Experiment gives Ge3N4 (phase not stated) a formation enthalpy of -65.3 kJ/mol (298 K).
Q: What does PET-OMAD-S (machine-learned potential) give for α-trigermanium tetranitride?
A: The formation enthalpy is -0.20 eV/atom.

Task: estimate the GGA-PBEsol result for In₂Ag (I4/mmm) (I4/mmm symmetry prior to optimization) (remark: doubtful: it includes the strain energy of another functional's geometry).
Answer: formation enthalpy 0.03 eV/atom

Q: What does PBE+D3(BJ) give for NbSeTe (P6̄m2)?
A: The formation enthalpy is -0.63 eV/atom.

Task: estimate the GGA-PBEsol result for AlLu₄LiSe₈ (F4̄3m).
Answer: formation enthalpy -1.54 eV/atom

Task: estimate the PET-OMat-S+D3(BJ) (machine-learned potential) result for ordered Sc₀.₅Ga₀.₂₅Al₀.₂₅N (P4/mmm).
Answer: formation enthalpy -1.34 eV/atom

Task: estimate the GGA-PBE result for Pd₃Co₂GeSb (Fd3̄m).
Answer: formation enthalpy -0.08 eV/atom

Q: What does GGA-PBEsol give for AlBaGeH (P3m1)?
A: The formation enthalpy is -0.58 eV/atom.

Task: estimate the GGA-PBEsol result for VHfH₃ (Cmcm) (remark: doubtful: it includes the strain energy of another functional's geometry).
Answer: formation enthalpy -0.30 eV/atom

Q: What does MS2 give for SnAu₂MgSe₄ (C2/m) (remark: doubtful: it includes the strain energy of another functional's geometry)?
A: The formation enthalpy is -0.31 eV/atom.

Task: estimate the GGA-PBE result for Y2Sc2GaN5 (I4/mmm).
Answer: formation enthalpy -1.37 eV/atom

Task: estimate the GGA-PBE result for HfOSe (F4̄3m).
Answer: formation enthalpy -1.45 eV/atom

Task: estimate the GGA-PBE result for ordered Sn₀.₅Ge₀.₅S (P4mm) (remark: doubtful: it includes the strain energy of another functional's geometry).
Answer: formation enthalpy -0.20 eV/atom

Q: What does r²SCAN give for W₂TaN₃ (I4/mmm)?
A: The formation enthalpy is -0.35 eV/atom.

In experiments on SnO2 (tetragonal, P42/mnm), the formation enthalpy is -581 kJ/mol (293 K).
Q: What does SevenNet-l3i5 (machine-learned potential) give for alpha-PbO2-type SnO2 (Pbcn)?
A: The formation enthalpy is -1.63 eV/atom.

Task: estimate the r²SCAN result for PbSiCSn (Pmn2₁) (remark: doubtful: it includes the strain energy of another functional's geometry).
Answer: formation enthalpy 0.26 eV/atom

Q: What does r²SCAN give for Al₃B₅P₈ (P3m1) (remark: doubtful: it includes the strain energy of another functional's geometry)?
A: The formation enthalpy is 0.00 eV/atom.